Calculated properties

trigonal Ti6B (space group P-31m, trigonal)
functional: r2SCAN
atomic volume: 16.3 Å³ per atom

rhombohedral Mg3Ir2In2 (space group R-3m, rhombohedral)
functional: r2SCAN
density ρ: 8.71 g cm⁻³
formation energy with respect to competing phases: 19 meV per atom
cohesive energy (E_coh): 3.83 eV atom⁻¹
N(E_F): 0.42 per eV per atom